First-principles data

LDA (VWN) gives SiC in P6_3/mmc a density of states within about 0.2 eV of the Fermi energy of 0.120 states/eV per atom. DFT-r2SCAN predicts that Co2NiSi6 in I4/mmm (under biaxial strain of +2% in the (100) plane) has a density of states within about 0.2 eV of the Fermi energy of 0.243 states/eV per atom. DFT-PBE predicts that CuInAl in F-43m has a density of states within about 0.2 eV of the Fermi energy of 0.327 states/eV per atom, an average vF of 11.76 10⁵ m/s, a Voigt–Reuss–Hill shear modulus of 33.74 GPa, a polycrystalline Young's modulus (Hill) of 87.80 GPa, a C11 of 113.4 GPa and a C12 of 53.75 GPa. r2SCAN+rVV10 predicts that Pb2TiFeO6 in P4/mmm has a density of states within about 0.2 eV of the Fermi energy of 0.086 states/eV per atom, a spin polarization P close to the Fermi level of 55.66 % and a maximum local spin moment of 3.144 μB. DFT-PBE gives LiPd2Tl in I4/mmm a density of states within about 0.2 eV of the Fermi energy of 0.256 states/eV per atom and an average vF of 9.620 10⁵ m/s. DFT-PBEsol gives AuPd3In4 in P3m1 (at the lattice parameters of AuCu3In4) a density of states within about 0.2 eV of the Fermi energy of 0.333 states/eV per atom. PBE+D3(BJ) predicts that VPtS4 in P2/m has a density of states within about 0.2 eV of the Fermi energy of 0.431 states/eV per atom, a spin polarization P close to the Fermi level of 74.91 % and a maximum local spin moment of 1.118 μB. PBEsol+SOC predicts that a sheet of TaSnS4 has a density of states within about 0.2 eV of the Fermi energy of 0.413 states/eV per atom. rev-vdW-DF2 predicts that ZnSiN2 in P-6m2 has a density of states within about 0.2 eV of the Fermi energy of 0.403 states/eV per atom and an average vF of 3.393 10⁵ m/s. DFT-PBEsol predicts that Ag4CuNiSn2 in Pm (under biaxial strain of -2.4% in the (010) plane) has a density of states within about 0.2 eV of the Fermi energy of 0.373 states/eV per atom, an elastic strain energy of 9.873 meV/atom and a mean in-plane stress σ∥ (positive = tensile) of -4.026 GPa. DFT-PBEsol gives ordered Ge0.5Sn0.5Ta2C2 in P3m1 a density of states within about 0.2 eV of the Fermi energy of 0.300 states/eV per atom. DFT-r2SCAN gives Co2ZrSi2 in I4/mmm a density of states within about 0.2 eV of the Fermi energy of 0.440 states/eV per atom.